Q: What does r2SCAN+rVV10 give for amorphous Y39Ta36Ti25 oxide (remark: a learned potential made the glass; this method failed its lab check; its conductivities tend to be low)?
A: The Allen-Feldman thermal conductivity (100 K) is 0.417 W/(m K), the Allen-Feldman thermal conductivity (150 K) is 0.575 W/(m K), the Allen-Feldman thermal conductivity (200 K) is 0.690 W/(m K), the Allen-Feldman thermal conductivity (250 K) is 0.772 W/(m K), the Allen-Feldman thermal conductivity (400 K) is 0.906 W/(m K) and the Allen-Feldman thermal conductivity (500 K) is 0.948 W/(m K).

Q: What does r2SCAN+rVV10 give for amorphous Si39N36C25 at 3.017 g/cm³ (remark: a learned potential made the glass; this method failed its lab check; its conductivities tend to be low)?
A: The Allen-Feldman thermal conductivity (100 K) is 0.527 W/(m K), the Allen-Feldman thermal conductivity (150 K) is 0.870 W/(m K), the Allen-Feldman thermal conductivity (200 K) is 1.13 W/(m K), the Allen-Feldman thermal conductivity (250 K) is 1.32 W/(m K), the Allen-Feldman thermal conductivity (400 K) is 1.64 W/(m K) and the Allen-Feldman thermal conductivity (500 K) is 1.75 W/(m K).